DFT results

| Compound | Case | Theory | Remark | Result |
|---|---|---|---|---|
| amorphous Ta<sub>2</sub>O<sub>5</sub> surface bearing 4.7 OH groups per nm² | reaction O-H* + MoOCl4 → O-MoCl4(OH)*, 1.27 nm² supercell | ωB97M-V//r2SCAN+rVV10 | r2SCAN+rVV10 missed its lab check on barriers; includes a surface proton's move; one patch of a glass that a learned potential made; the slab has a lower form | energy barrier with respect to the adsorbed state 1.08 eV |
| amorphous Si<sub>3</sub>N<sub>4</sub> film surface with NH<sub>2</sub> and NH site densities of 4.3 and 4.3 nm⁻², respectively | reaction N-H* + SiMe2(tBu)(NMe2) → N-SiMe2(tBu)* + HNMe2 (SiMe2(tBu)(NMe2) = (tert-butyl)(dimethylamino)dimethylsilane), 1.16 nm² supercell | rev-vdW-DF2//r2SCAN+rVV10 | r2SCAN+rVV10 missed its lab check on barriers; its edge-sharing tetrahedra may be unusually reactive; one patch of a glass that a learned potential made; the slab has a lower form | energy barrier with respect to the adsorbed state 1.53 eV; transition-state energy relative to the separated reactants 0.90 eV |
| bare m-HfO<sub>2</sub>(-111) | reaction HfCl3* → HfCl2* + Cl* (further dissociation; following HfCl4 → HfCl3* + Cl*; the grafted Hf is bonded to two O of the surface), 1.31 nm² surface cell | HSE06-D3(BJ)//r2SCAN+rVV10 | not checked against measurements | activation energy from the start of the reaction path 0.57 eV; reverse barrier 0.12 eV; overall energy barrier (largest rise from any state to a later one) 0.57 eV |
| amorphous SiO<sub>2</sub> surface bearing 4.1 OH groups per nm² | reaction O-H* + SiH3(NSi2H6) → O-SiH2(NSi2H6)* + H2, 1.45 nm² supercell | optB88-vdW//r2SCAN+rVV10 | r2SCAN+rVV10 missed its lab check on barriers; one patch of a glass that a learned potential made; the slab has a lower form | energy barrier with respect to the adsorbed state 1.67 eV; transition-state energy relative to the separated reactants 0.72 eV |
| fluorine-passivated α-Al<sub>2</sub>O<sub>3</sub>(0001) with 15.3 fluorine atoms per nm² | ligand transfer F* + AlCl(CH3)2 → Cl* + AlF(CH3)2, which hands Cl to a top Al atom (originally bonded to 3 O and 3 F; already with 2 Cl in place of as many F), 1.37 nm² surface cell | r2SCAN+rVV10 | this method missed its lab check on barriers; a lower path may exist; a surface atom is also pulled from its site | reaction barrier with respect to the adsorbed reactant 1.53 eV; transition-state energy relative to the separated reactants 1.12 eV; reverse activation energy from an intermediate 1.32 eV |
| otherwise H-covered Si(001)-2×1 with rebonded SB steps | reaction Si3H8(g) → Si2H5* + SiH3* (dissociative adsorption) at two neighbouring rebonded atoms at a step's foot (bare Si and bare Si), 4.73 nm² cell | r2SCAN+rVV10 | this method missed its lab check on barriers; a barrierless path may exist | activation energy with respect to the adsorbed reactant 0.24 eV; transition-state energy relative to the separated reactants -0.29 eV; reverse barrier 2.53 eV; overall energy barrier (largest rise from any state to a later one) 0.24 eV |
| clean (2×1)-reconstructed Si<sub>0.5</sub>Ge<sub>0.5</sub>(001) | reaction Si2H6(g) → Si2H5* + H* (dissociative adsorption) at the two atoms of one dimer (bare Si and bare Si), 2.46 nm² surface cell | r2SCAN+rVV10 | this method missed its lab check on barriers; one random arrangement of the alloy | activation energy with respect to the adsorbed reactant 0.27 eV; transition-state energy relative to the separated reactants -0.38 eV; reverse barrier 2.06 eV; overall energy barrier (largest rise from any state to a later one) 0.27 eV |
| pristine Cu(111) | reaction SiMe2(NMe2)2 → SiMe2(NMe2)* + NMe2* (SiMe2(NMe2)2 = bis(dimethylamino)dimethylsilane), 0.88 nm² supercell | r2SCAN+rVV10 | this method missed its lab check on barriers; a lower path may exist; crowded by its periodic images | energy barrier with respect to the adsorbed state 1.39 eV; transition-state energy relative to the separated reactants 0.23 eV |
| bare W(110) surface | reaction BH3 → BH2* + H* (dissociative adsorption), 1.13 nm² surface cell | rev-vdW-DF2//r2SCAN+rVV10 | r2SCAN+rVV10 missed its lab check on barriers | activation energy with respect to the adsorbed reactant 0.39 eV; transition-state energy relative to the separated reactants -2.74 eV; reverse barrier 0.37 eV |
| bare 4H-SiC(11-20) | etch step CH3F(g) → CH3 (on 1 Si) + F (on 1 Si) (CH3F breaking its C-F bond), 1.07 nm² cell | rev-vdW-DF2//r2SCAN+rVV10 | not checked against measurements; a lower path may exist; a spin crossing wasn't calculated | reaction barrier with respect to the adsorbed reactant 0.56 eV; transition-state energy relative to the separated reactants -0.10 eV |
| amorphous MoO3 with 4.1 OH per nm² (a model of molybdenum's native oxide) | reaction OH* + H2 → H* + H2O, 1.46 nm² cell | rev-vdW-DF2//r2SCAN+rVV10 | r2SCAN+rVV10 missed its lab check on barriers; a higher saddle may lie on the way; a lower path may exist; one patch of a glass that a learned potential made | energy barrier with respect to the adsorbed state 1.31 eV; transition-state energy relative to the separated reactants 1.19 eV |
| Nb(110) with 7.3 F/nm² on the terrace | etch step *NbO + *F → NbOF(g) (the Nb is an adatom, and takes F from the terrace), 1.23 nm² surface cell | RPBE//r2SCAN+rVV10 | not checked against measurements; its electronic state is in doubt | energy barrier 0.29 eV |
| bare Ir(111) surface | reaction Co(C5H5)(CO)* → Co(C5H5)* + CO* (further dissociation; following CoCp(CO)2 → Co(C5H5)(CO)* + CO*; the grafted Co is bonded to three Ir of the surface), 1.02 nm² surface cell | r2SCAN+rVV10 | not checked against measurements; a structure isn't fully relaxed; other bonds change too; the saddle may be that of another motion | activation energy from the start of the reaction path 0.13 eV; reverse barrier 0.62 eV; overall energy barrier (largest rise from any state to a later one) 0.13 eV |
| (100)-oriented HfF<sub>4</sub> surface | ligand transfer F* + BBr3 → Br* + BFBr2, which hands Br to a top Hf atom (originally bonded to 6 F), 1.52 nm² surface cell | HSE06-D3(BJ)//r2SCAN+rVV10 | r2SCAN+rVV10 missed its lab check on barriers; a lower path may exist | reaction barrier with respect to the adsorbed reactant 0.31 eV; transition-state energy relative to the separated reactants -0.31 eV; activation energy of the reverse reaction, measured from the adsorbed products 0.32 eV; max_(i<j) (E<sub>j</sub> − E<sub>i</sub>) along the reaction path, including desorption 0.31 eV |
| bare AlN(10-10) | etch step (*Cl)2(*N)AlCl → the surface without it + AlCl3(g) (AlCl3 leaving; once the site has reacted with 3 Cl2), 0.93 nm² cell | r2SCAN+rVV10 | not checked against measurements; no saddle was found | energy barrier 2.60 eV |
| Re(0001) with 3.8 Cl per nm² on its terrace | etch step *ReCl3 + *Cl → ReCl4(g) (the Re is an adatom, and takes Cl from the terrace), 1.05 nm² cell | rev-vdW-DF2//r2SCAN+rVV10 | not checked against measurements; a higher saddle may lie on the way; a structure isn't fully relaxed; the path was followed in a higher electronic state | energy barrier 0.72 eV; activation energy of the reverse reaction, measured from the adsorbed products 0.29 eV |
| otherwise clean Si(001)-2×1 with one P atom in the nearest like top site not bonded to the site | reaction SiH2* → SiH* + H* (decomposition of an adsorbed fragment; the group's H moves to a surface Si atom that is two bonds from its site) bridging the two atoms of one dimer (Si and Si), 2.36 nm² surface cell | r2SCAN+rVV10 | this method missed its lab check on barriers | activation energy E<sub>a</sub> 0.81 eV; reverse barrier 0.89 eV |
| pristine TiN(100) | reaction [C5H7O2]* + Ru(tmm)(CO)3 → [C5H7O2]Ru(tmm)(CO)2* + CO (Ru(tmm)(CO)3 = tricarbonyl(trimethylenemethane)ruthenium) at a full inhibitor layer of acetylacetone (enol) (bound by Hacac → C5H7O2* + ½ H2; 3.4 per nm²), less one molecule per cell,, 1.78 nm² supercell | r2SCAN+rVV10 | not checked against measurements; a structure isn't fully relaxed; from a constrained structure, not a true saddle; its electronic state is in doubt | energy barrier with respect to the adsorbed state 2.32 eV |
| amorphous TiO<sub>2</sub> surface bearing 4.1 OH groups per nm² | reaction butanal → C4H7O* + H* (as an enolate), 1.46 nm² supercell | rev-vdW-DF2//r2SCAN+rVV10 | r2SCAN+rVV10 missed its lab check on barriers; one patch of a glass that a learned potential made | energy barrier with respect to the adsorbed state 0.99 eV; transition-state energy relative to the separated reactants -0.04 eV |
| bare Co(0001) surface | reaction Ru(dmbd)(CO)3 → Ru(dmbd)(CO)2* + CO* (dissociative adsorption; dmbd = 2,3-dimethylbutadiene), 0.84 nm² surface cell | r2SCAN+rVV10 | this method missed its lab check on barriers | activation energy with respect to the adsorbed reactant 0.17 eV; transition-state energy relative to the separated reactants -2.63 eV; reverse barrier 0.47 eV; overall energy barrier (largest rise from any state to a later one) 0.17 eV |
| sp²-hybridized amorphous BN | reaction B-N + HF → B-F + H-N of one molecule with one B-N bond, single 1.46 Å bond picked for low TS energy, attacked B 3-fold coordinated by N, leaving N 3-fold coordinated by B with its other bonds at 95° and 139° to this one | PBE0-D3(BJ) on r2SCAN+rVV10 geometries | barely checked against measurements; the glass is a bond-switching model; probably about 0.2 eV too low, to judge by coupled cluster on molecules; the highest of 2 saddles; next to no barrier is left with zero-point energy | barrier height from the molecule's lowest-energy configuration adjacent to the bond 0.06 eV |
| amorphous WO<sub>3</sub> with an OH density of 4.1 nm⁻², as a model of native W oxide | reaction C4H9S* + H2O → BuSH + OH* at a full inhibitor layer of butanethiol (bound by BuSH + OH* → C4H9S* + H2O; 4.1 per nm²), 1.46 nm² supercell | rev-vdW-DF2//r2SCAN+rVV10 | r2SCAN+rVV10 missed its lab check on layers' densities and losses; an approximate top, which may be no true saddle; one patch of a glass that a learned potential made | energy barrier with respect to the adsorbed state 1.44 eV; transition-state energy relative to the separated reactants 0.96 eV |
| pristine Ru(0001) | reaction thiophene → C4H4S* (with its ring open), 1.01 nm² supercell | optB88-vdW//r2SCAN+rVV10 | r2SCAN+rVV10 missed its lab check on barriers | energy barrier with respect to the adsorbed state 0.25 eV; transition-state energy relative to the separated reactants -2.19 eV |
| Ge(001)-(2×1):H surface, apart from the reacting sites | reaction SiH2I2(g) → SiH2I* + I* (dissociative adsorption) at the two atoms of one dimer (bare Ge and bare Ge), 2.56 nm² surface cell | HSE06-D3(BJ)//r2SCAN+rVV10 | r2SCAN+rVV10 missed its lab check on barriers | activation energy with respect to the adsorbed reactant 0.19 eV; transition-state energy relative to the separated reactants -0.74 eV; reverse barrier 1.71 eV; overall energy barrier (largest rise from any state to a later one) 0.19 eV |